Computed values

HSE12 run on SrSn2Se3, slab cut parallel to the (010) plane, around 11 Å in thickness, indices relative to the ordered structure's axes, outermost Se exchanged for Te finished: calculated energy band gap = 1.25 eV
GGA-PBEsol run on LaPdZn2Si in Imm2, (010) surface, 8.6 Å film finished: γ_surf = 1.28 J/m²
r²SCAN run on BeInAlSe4 in I-4 finished: a-axis lattice constant = 5.629 Å, lattice constant c = 10.72 Å
PET-OMat-S (machine-learned potential) run on Sc2Zr3C4 in C2/m, (110) facet, slab thickness = 12.5 Å finished: γ_surf = 2.52 J/m²
r2SCAN+rVV10 run on arsenopyrite-type FeAsSe, (010) facet, slab thickness = 11.6 Å finished: ionization potential = 4.83 eV
r²SCAN run on Zr6PdSe2, slab cut parallel to the (10-10) plane, roughly 13 angstroms thick, using the ordered phase's crystallographic axes finished: electronic DOS in a window of about ±0.2 eV centered on the Fermi energy = 0.905 states/eV per atom
WC run on La2Zn2AlIn in Cm finished: electronic DOS in a window of about ±0.4 eV centered on the Fermi energy = 0.633 states/eV per atom
mBEEF run on Sr5Ag3 in Fmmm, Ba_Sr (4-fold site), 1 of 20 replaced finished: electronic DOS in a window of about ±0.4 eV centered on the Fermi energy = 0.699 states/eV per atom
SOGGA run on SnGe7Se7Te in Pmm2, Va_Se (q = 0) (site 3 of 5), 32-atom cell, μ_i = μ_i(pure element) (remark: doubtful: it includes the strain energy of another functional's geometry) finished: formation enthalpy = 2.24 eV
r2SCAN+rVV10 run on SrNi2F6 in P-31m, Cu substituting for Ni, 1 in 6 finished: net μ_spin per cell = 11 μB, largest atomic spin magnetic moment = 1.755 μB
HSE run on WPd4, slab cut parallel to the (001) plane, ≈8 Å thick, Pd → Pt substitution at the outermost Pd sites finished: electronic DOS in a window of about ±0.2 eV centered on the Fermi energy = 0.579 states/eV per atom
r²SCAN run on Zr2VGe6 in C222 finished: electronic DOS in a window of about ±0.4 eV centered on the Fermi energy = 0.386 states/eV per atom
GGA-PBEsol run on BaAu2InSn, slab cut parallel to the (100) plane, ≈9 Å thick, Au → Pt substitution at the outermost Au sites finished: work function = 3.68 eV
LDA run on GaAlSeS in P3m1, sheet, 4 layers finished: cleaving energy = 0.17 J/m²
HSEsol+SOC run on Y2PtTe, slab cut parallel to the (11-20) plane, around 10 Å in thickness, indices relative to the ordered structure's axes, outermost Pt exchanged for Sn finished: work function = 3.93 eV
PET-MAD-S 1.6+D3(BJ) (machine-learned potential) run on Na2Li2PbSb2 in R-3m finished: bulk modulus K = 30 GPa
vdW-DF-cx run on CaAl2O4 (monocalcium aluminate) in P2_1/m, Nb_Al (site 2 of 2), 1 of 8 replaced (remark: doubtful: differences from other cells or methods may come from unequal k-meshes, smearings or other settings) finished: largest atomic spin magnetic moment = 1.260 μB
r²SCAN run on CaNb3O6 in Immm, vanadium substitutional on Nb (6-fold site), 1 of 12 replaced (remark: doubtful: the cells may be in different spin or electronic states, so their differences needn't come from the stated change) finished: electronic DOS in a window of about ±0.4 eV centered on the Fermi energy = 0.200 states/eV per atom
GGA-PBEsol run on TiTa4NbGe3 in R3 finished: formation energy = 0.00 eV/atom
PET-OMat-S (machine-learned potential) run on ordered PtSe0.5S0.5 in P4_2 finished: formation energy = -0.32 eV/atom
GGA-PBEsol run on CoCu3 in C2/m finished: formation energy = 0.13 eV/atom
r2SCAN+rVV10 run on Ti2MnSe3S3 in Cm finished: atomic volume = 20.4 A^3/atom
r2SCAN+D3(BJ) run on Pt5S4Se5Te in P3m1, S_Pt (q = 0) (site 4 of 5), 45-atom cell, μ_i = μ_i(pure element) finished: formation enthalpy = 2.19 eV
r²SCAN run on Ir5Rh3 in Cmmm, Pt_Rh (next to 10 Ir and 2 Rh), 1 of 12 replaced finished: a-axis lattice constant = 7.658 Å, lattice constant b = 7.670 Å, lattice constant c = 3.829 Å, average distance from the dopant site to its 12 nearest neighbors = 2.727 Å, atomic volume change ΔΩ/Ω_0 = 0.347 %